First-principles data

Crystal & Case & Theory & Remark & Quadrupole coupling C_Q of ¹¹⁵In [MHz] \\
\hline
amorphous InGaZnO4 & In atom (bonded to 4 O; to 5 O without the defect; 2.74 Å from the defect) at an O vacancy (charge 0; the missing O was bonded to 2 In, 1 Ga and 1 Zn; nearest metals In at 1.8 Å, Zn at 1.9 Å, Ga at 2.2 Å, In at 2.7 Å and Zn at 3.2 Å) & LAK on r2SCAN geometries & such values missed their lab check, which had only other elements; a learned potential made the glass; the sign means little, as η is near 1 & 254 \\